Task: estimate the PBEsol result for FeCr3S6 (space group R3).
Answer: mass density 4.10 g/cm³ and D(E<sub>F</sub>) 0.18 per eV per atom

Task: estimate the r2SCAN+U result for Ca<sub>3</sub>Mn<sub>2</sub>O<sub>5</sub> (space group C2/m).
Answer: mass density 4.09 g/cm³ and formation energy ΔE<sub>cp</sub> relative to the most competing phases 21 meV/atom

Task: estimate the r2SCAN+U result for FeGe<sub>2</sub>TaO<sub>8</sub> (space group Pm).
Answer: mass density 6.85 g/cm³

Task: estimate the r2SCAN+U result for Cd<sub>2</sub>CoFeO<sub>6</sub> (space group P2<sub>1</sub>/c).
Answer: mass density 6.88 g/cm³ and formation energy ΔE<sub>cp</sub> relative to the most competing phases 127 meV/atom

Q: What does r2SCAN give for Sr2YNbO6 (space group P21/c)?
A: The mass density is 5.34 g/cm³, the formation energy ΔE<sub>cp</sub> relative to the most competing phases is -34 meV/atom and the E<sub>coh</sub> is 6.51 eV atom⁻¹.

Q: What does r2SCAN give for Ti<sub>4</sub>AlSnC<sub>2</sub> (space group P-6m2)?
A: The mass density is 5.22 g/cm³, the E<sub>coh</sub> is 5.89 eV atom⁻¹ and the D(E<sub>F</sub>) is 0.35 per eV per atom.

Q: What does r2SCAN+rVV10 give for LiVI3 (space group R3c)?
A: The mass density is 4.97 g/cm³, the formation energy ΔE<sub>cp</sub> relative to the most competing phases is 60 meV/atom and the E<sub>coh</sub> is 3.18 eV atom⁻¹.

Task: estimate the r2SCAN result for SrZn2N2 (space group P-3m1).
Answer: mass density 6.10 g/cm³, formation energy ΔE<sub>cp</sub> relative to the most competing phases -24 meV/atom and E<sub>coh</sub> 3.29 eV atom⁻¹

Task: estimate the PBE result for RbCaSb (space group P4/nmm).
Answer: mass density 3.28 g/cm³, formation energy ΔE<sub>cp</sub> relative to the most competing phases -97 meV/atom and E<sub>coh</sub> 2.61 eV atom⁻¹

Task: estimate the r2SCAN+rVV10 result for TaNbS (space group P4/nmm).
Answer: mass density 9.96 g/cm³, formation energy ΔE<sub>cp</sub> relative to the most competing phases 46 meV/atom, E<sub>coh</sub> 6.81 eV atom⁻¹ and D(E<sub>F</sub>) 0.57 per eV per atom

Q: What does r2SCAN give for ordered Hg<sub>0.5</sub>Cd<sub>0.5</sub>P<sub>4</sub> (space group P-1)?
A: The mass density is 4.41 g/cm³ and the E<sub>coh</sub> is 2.92 eV atom⁻¹.

Q: What does PBE give for Tl<sub>3</sub>Bi<sub>2</sub>Br<sub>9</sub> (space group P-3m1)?
A: The mass density is 5.19 g/cm³, the formation energy ΔE<sub>cp</sub> relative to the most competing phases is 38 meV/atom and the E<sub>coh</sub> is 2.46 eV atom⁻¹.